RPBE predicts that Si located at the Σ5 (001) twist grain boundary of fcc Al (one impurity atom per 0.80 nm²) (remark: the same calculation in r2SCAN missed its lab check) has a segregation energy from a substitutional site in bulk Al (negative if bound) (most stable site) of -0.20 eV.